Simulation summary

Mn3Sn2Se2 (R-3m) was studied in r2SCAN, where its volume scaling exponent of the magnetic moment equals 0.64 and its bulk modulus under hydrostatic loading equals 44.2 GPa.

Within r2SCAN, Zr$_2$MnIr$_4$Si$_3$ (No. 115) is found to have a volume scaling exponent of the magnetic moment of 1.32 and a bulk modulus under hydrostatic loading of 214 GPa.

Within r2SCAN, MnPd$_6$Cu (No. 225) is found to have a volume scaling exponent of the magnetic moment of 0.31 and a bulk modulus under hydrostatic loading of 168 GPa.

Ba$_3$Sb (No. 62) was studied in r²SCAN+rVV10, where its volume scaling exponent of the magnetic moment equals 0.28 and its bulk modulus under hydrostatic loading equals 15.6 GPa.